r2SCAN predicts that monoclinic HfTiMo2Si8 (space group Pm, No. 6) (+1.6% biaxial strain in the (100) plane) has a longest Ti–neighbour distance in the first coordination sphere of 2.832 Å and a lattice strain perpendicular to the (100) planes of -1.351 %.
PBE gives ZrTiSi2 (space group P21/m) (-0.5% biaxial strain in the (100) plane) a longest Ti–neighbour distance in the first coordination sphere of 2.868 Å and a lattice strain perpendicular to the (100) planes of 0.263 %.
PBEsol predicts that Ti2NbMo3 (space group Cmmm) (+1.2% biaxial strain in the (001) plane) has a longest Ti–neighbour distance in the first coordination sphere of 3.206 Å and a lattice strain perpendicular to the (001) planes of -1.363 %.
PBE gives orthorhombic perovskite BTO (+2.4% biaxial strain in the (100) plane) a longest Ti–neighbour distance in the first coordination sphere of 1.983 Å and a lattice strain perpendicular to the (100) planes of -1.649 %.
LDA gives orthorhombic Pb3ZrTi2O9 (space group Pmm2, No. 25) (-1.5% biaxial strain in the (100) plane) a longest Ti–neighbour distance in the first coordination sphere of 2.014 Å and a lattice strain perpendicular to the (100) planes of 1.170 %.
PBE gives orthorhombic titanium dioxide (space group Pnma, No. 62) (+1.5% biaxial strain in the (001) plane) a longest Ti–neighbour distance in the first coordination sphere of 1.973 Å and a lattice strain perpendicular to the (001) planes of -2.305 %.
PBE predicts that orthorhombic BaSrHfTiO6 (space group Pmmm, No. 47) (+0.75% uniaxial strain along [001]) has a longest Ti–neighbour distance in the first coordination sphere of 2.051 Å and an average lateral strain of -0.180 %.
PBE predicts that Ti3Co2NiSi3 (space group Amm2) has a longest Ti–neighbour distance in the first coordination sphere of 3.141 Å.
PBE predicts that monoclinic TiMoH (space group Cm, No. 8) (-1.6% biaxial strain in the (100) plane) has a longest Ti–neighbour distance in the first coordination sphere of 1.893 Å and a lattice strain perpendicular to the (100) planes of 1.103 %.
PBEsol gives orthorhombic HfTiCSi (space group Pmn2_1, No. 31) (-1.2% biaxial strain in the (001) plane) a longest Ti–neighbour distance in the first coordination sphere of 2.621 Å and a lattice strain perpendicular to the (001) planes of 0.112 %.
PBE predicts that orthorhombic ordered Zr0.5Ti0.5Si2 (space group F222, No. 22) (+0.8% uniaxial strain along [010]) has a longest Ti–neighbour distance in the first coordination sphere of 3.313 Å and an average lateral strain of -0.070 %.
PBEsol predicts that monoclinic TiTa2Nb2N5 (space group C2/m, No. 12) (+1% biaxial strain in the (010) plane) has a longest Ti–neighbour distance in the first coordination sphere of 2.250 Å and a lattice strain perpendicular to the (010) planes of -0.410 %.
PBE predicts that monoclinic TiSe2O6 (space group P2_1/c, No. 14) (-1.5% biaxial strain in the (100) plane) has a longest Ti–neighbour distance in the first coordination sphere of 1.988 Å and a lattice strain perpendicular to the (100) planes of 0.735 %.
r2SCAN predicts that orthorhombic HfTi2VSi4 (space group Pmm2, No. 25) has a longest Ti–neighbour distance in the first coordination sphere of 3.299 Å.
PBE gives monoclinic ordered Zr0.5Ti0.5O2 (space group C2/m, No. 12) (-0.5% biaxial strain in the (001) plane) a longest Ti–neighbour distance in the first coordination sphere of 2.005 Å and a lattice strain perpendicular to the (001) planes of 0.501 %.
PBEsol gives MgHfTiO5 (space group Amm2) (-2% biaxial strain in the (100) plane) a longest Ti–neighbour distance in the first coordination sphere of 2.137 Å and a lattice strain perpendicular to the (100) planes of 1.540 %.